{"compound": "SnBr2", "space_group": "Pnma", "system": "-1.5% uniaxial strain along [001]", "method": "DFT-LDA", "volume [Å³/atom]": 28.7}
{"compound": "MgCd4S3Se2", "space_group": "R3m, #160", "method": "DFT-LDA", "computed smallest direct gap [eV]": 0.583}